Simulation summary

a La5NSe4(100) slab (space group I4/m) was studied in r2SCAN meta-GGA, where its surface energy equals 0.63 J/m².

Within r2SCAN+rVV10, Cm3TaO7 (space group Cmcm) is found to have a volume of 14.1 Å³ per atom.

B20 CoSi (compare: mixture) was studied in PBEsol against the same mixture relaxed again, where its energy in PBEsol above the mixture of its competing phases equals -150 meV per atom.

a Ti5Ta2Si2N10(0001) slab (space group P-3m1) was studied in r2SCAN meta-GGA, where its surface energy equals 0.06 J/m².